{"formula": "wurtzite GaN", "sg": "P63mc", "case": "Os on Ga's site, charge +3, spin 1, about C3v symmetry, nucleus: Ga with 4 N at 1.93 to 2.00 Å, 5.18 Å from the atom with the most spin", "xc": "hybrid DFT (HSE06)", "remark": "the isotropic part lacks core polarization", "gallium-69 hyperfine parameter along the principal axis of weakest coupling [MHz]": -1.70, "gallium-69 hyperfine parameter along the principal axis of second-strongest coupling [MHz]": -1.70, "largest-magnitude principal value of the ⁶⁹Ga hyperfine tensor [MHz]": -1.80}